Computed values

Task: estimate the DFT (r2SCAN) result for ScZr4N4 [C2/m].
Answer: formation enthalpy -1.81 eV atom⁻¹

Task: estimate the r2SCAN+rVV10 result for Tc3Tl2S2 [C2/m].
Answer: formation enthalpy -0.05 eV atom⁻¹

Q: What does hybrid DFT (HSE06) give for LiInSnO4 [Imma]?
A: The formation enthalpy is -1.75 eV atom⁻¹.

Q: What does vdW-DF-cx give for Ba2N [R-3m]?
A: The formation enthalpy is -0.59 eV atom⁻¹.

Task: estimate the DFT (r2SCAN) result for CoAuO2 [P6_3/mmc].
Answer: formation enthalpy -0.93 eV atom⁻¹

Task: estimate the hybrid DFT (HSE06) result for KPO3 [Pnma].
Answer: formation enthalpy -2.35 eV atom⁻¹
Experiment gives KPO3 (monoclinic, P21/c) a formation enthalpy of -1246 kJ/mol, or -2.583 eV/atom.

Q: What does r2SCAN+U give for Ca2Cu(AsO4)2 [C2/m]?
A: The formation enthalpy is -2.10 eV atom⁻¹.

Q: What does DFT (r2SCAN) give for Ta2Co6B [Fm-3m]?
A: The formation enthalpy is -0.16 eV atom⁻¹.

Q: What does r2SCAN+rVV10 give for As2Te2S [P2_1/c]?
A: The formation enthalpy is -0.06 eV atom⁻¹.

Task: estimate the HSE06+D3 result for HgSb4Te7 [P-3m1].
Answer: formation enthalpy -0.12 eV atom⁻¹

Task: estimate the DFT (r2SCAN) result for Mn2FeAl3 [C2/m] (no spin).
Answer: formation enthalpy 0.04 eV atom⁻¹

Q: What does r2SCAN+rVV10 give for orthorhombic PdSe2 [Pbca]?
A: The formation enthalpy is -0.31 eV atom⁻¹.